* NbPt2Ni (I4/mmm): HSE06 hybrid DFT computed Eg 0.00 eV